optB88-vdW run on Zn3TeS2 (I212121, no. 24) finished: E_f = -0.63 eV atom⁻¹
r2SCAN+D3(BJ)-ATM run on Sc2AsPS8 (P1, no. 1) finished: E_f = -1.07 eV atom⁻¹
HSE06 run on Y4AsSbBi2 (P2/m) finished: E_f = -1.35 eV atom⁻¹
RPA@r2SCAN run on HfTiOS (P-3m1, no. 164) finished: E_f = -1.87 eV atom⁻¹
rVV10 run on Hf3ZrSe5Te3 (P3m1) finished: E_f = -1.09 eV atom⁻¹
optB88-vdW run on CaAgRhH6 (F-43m, no. 216) finished: E_f = -0.31 eV atom⁻¹
r2SCAN+rVV10 run on ordered In0.6Al0.4P0.6As0.4 (Imm2, no. 44) finished: E_f = -0.47 eV atom⁻¹
HSE06 run on FrAg4Br5 (Immm, no. 71) finished: E_f = -0.72 eV atom⁻¹